Calculated properties

crystal, system, method, remark, "energy to dissolve Si, consuming low cristobalite and producing monoclinic HfO2 [eV per Si]"
"free-standing Hf0.5Zr0.5O2 slab (parent phase: monoclinic P21/c, orientation: (111), cation layers: 6)", "Hf and Zr in alternate planes, bare, doped with 1 Si for Hf per 49 Å² cell, dopants in the second cation layer", one-shot HSE06 on r2SCAN+rVV10 orbitals and geometries, not checked against measurements, 1.633